[DFT-r2SCAN] orthorhombic Fe3Al2Si4(113) surface [Cmcm], ISPIN = 1: vacuum work function = 4.6 eV